Calculated properties

formula  symmetry  case  theory  remark  result
fcc copper  -  substitutional Nb dopant  DFT-PBEsol  this method missed its lab check  isotropic principal value of the elastic dipole (positive if it expands the crystal) 8.1 eV
silicon-I  -  Ti interstitial, lowest-energy configuration for each charge state  DFT-HSE06  -  isotropic principal value of the elastic dipole (positive if it expands the crystal) (charge +1, Fermi level at the valence band top) 5.4 eV
zinc-blende silicon carbide  -  vacancy on the Si sublattice, lowest-energy configuration for each charge state  DFT-r2SCAN  not checked against measurements  isotropic principal value of the elastic dipole (positive if it expands the crystal) (charge -1, Fermi level at the valence band top) 3.5 eV
cubic diamond (carbon)  -  substitutional Re dopant, lowest-energy configuration for each charge state  DD-r2SCAN  -  isotropic principal value of the elastic dipole (positive if it expands the crystal) (charge +1, Fermi level at the valence band top) 42.6 eV
CaF2  Fm-3m  vacancy of Ca, in its lowest form at each charge  DD-r2SCAN  not checked against measurements  isotropic principal value of the elastic dipole (positive if it expands the crystal) (charge -2, Fermi level at the valence band top) 10.3 eV
zinc-blende gallium phosphide  F-43m, cubic  Mg interstitial, most stable configuration on the diffusion path  DFT-PBEsol  not checked against measurements  isotropic principal value of the elastic dipole (positive if it expands the crystal) (charge +2, Fermi level at the valence band top) 10.7 eV
bcc tungsten  -  substitutional Pt dopant  RPBE  the same calculation in PBEsol missed its lab check  isotropic principal value of the elastic dipole (positive if it expands the crystal) 0.0 eV
cubic rhodium (Rh)  Fm-3m, cubic  substitutional Ru dopant  RPBE  the same calculation in PBEsol missed its lab check  isotropic principal value of the elastic dipole (positive if it expands the crystal) -0.5 eV
CsCl-type ruthenium aluminide  -  vanadium incorporated on the Ru sublattice  DFT-PBEsol  not checked against measurements  isotropic principal value of the elastic dipole (positive if it expands the crystal) 2.7 eV
zinc-blende InP  F-43m  vacancy of In, in its lowest form at each charge  DFT-HSE06  -  isotropic principal value of the elastic dipole (positive if it expands the crystal) (charge -3, Fermi level at the valence band top) -8.2 eV
fluorite-type nickel disilicide  -  N incorporated on the Si sublattice  DFT-PBEsol  not checked against measurements  isotropic principal value of the elastic dipole (positive if it expands the crystal) -8.0 eV
rock-salt magnesium oxide  -  B interstitial, most stable configuration on the diffusion path  DFT-r2SCAN  not checked against measurements  isotropic principal value of the elastic dipole (positive if it expands the crystal) (charge +3, Fermi level at the valence band top) 17.9 eV
B3 aluminum arsenide  -  Cu interstitial, most stable configuration on the diffusion path  DFT-r2SCAN  not checked against measurements  isotropic principal value of the elastic dipole (positive if it expands the crystal) (charge +1, Fermi level at the valence band top) 2.7 eV
Al  Fm-3m  vacancy of Al  DFT-PBEsol  this method missed its lab check  isotropic principal value of the elastic dipole (positive if it expands the crystal) -2.7 eV
cubic silver (Ag)  Fm-3m, cubic  substitutional Cd dopant  DFT-r2SCAN  the same calculation in PBEsol missed its lab check  isotropic principal value of the elastic dipole (positive if it expands the crystal) 1.6 eV
rock-salt zirconium nitride  Fm-3m, cubic  Ag incorporated on the Zr sublattice  DFT-PBEsol  not checked against measurements  isotropic principal value of the elastic dipole (positive if it expands the crystal) 3.9 eV
germanium-I  -  substitutional P dopant, lowest-energy configuration for each charge state  DFT-HSE06  -  isotropic principal value of the elastic dipole (positive if it expands the crystal) (charge +1, Fermi level at the valence band top) -1.6 eV
fcc gold  -  substitutional Fe dopant  RPBE  the same calculation in PBEsol missed its lab check  isotropic principal value of the elastic dipole (positive if it expands the crystal) -3.1 eV
BN  F-43m  O on N's site, in its lowest form at each charge  DD-r2SCAN  not checked against measurements  isotropic principal value of the elastic dipole (positive if it expands the crystal) (charge +1, Fermi level at the valence band top) 0.9 eV
osbornite (titanium nitride)  -  Cl incorporated on the N sublattice  DFT-PBEsol  not checked against measurements  isotropic principal value of the elastic dipole (positive if it expands the crystal) 21.1 eV
L12 Al3Sc  Pm-3m  Cd on Sc's site  DFT-PBEsol  not checked against measurements  isotropic principal value of the elastic dipole (positive if it expands the crystal) 3.6 eV
face-centered cubic platinum  -  O interstitial, most stable configuration on the diffusion path  RPBE  the same calculation in PBEsol missed its lab check  isotropic principal value of the elastic dipole (positive if it expands the crystal) 19.1 eV
CsCl-type nickel monoaluminide  -  Ga incorporated on the Ni sublattice  DFT-r2SCAN  not checked against measurements  isotropic principal value of the elastic dipole (positive if it expands the crystal) 7.1 eV
fcc nickel  -  substitutional Al dopant  RPBE  this method missed its lab check  isotropic principal value of the elastic dipole (positive if it expands the crystal) 1.9 eV
Mo  Im-3m  Li on Mo's site  RPBE  the same calculation in PBEsol missed its lab check  isotropic principal value of the elastic dipole (positive if it expands the crystal) -4.1 eV
ZB gallium arsenide  -  P incorporated on the Ga sublattice, lowest-energy configuration for each charge state  DD-r2SCAN  -  isotropic principal value of the elastic dipole (positive if it expands the crystal) (charge +1, Fermi level at the valence band top) 1.5 eV
CaF2-type cobalt disilicide  -  Fe incorporated on the Co sublattice  DFT-r2SCAN  not checked against measurements  isotropic principal value of the elastic dipole (positive if it expands the crystal) 0.9 eV
zinc-blende SiGe  -  Cr interstitial, ordered alloy, at the energy minimum of the migration path  DFT-HSE06  a rival form or path lies close; not checked against measurements  isotropic principal value of the elastic dipole (positive if it expands the crystal) (charge +1, Fermi level at the valence band top) 6.1 eV
fcc cobalt  -  substitutional Fe dopant  DFT-PBEsol  the same calculation in RPBE missed its lab check  isotropic principal value of the elastic dipole (positive if it expands the crystal) 1.3 eV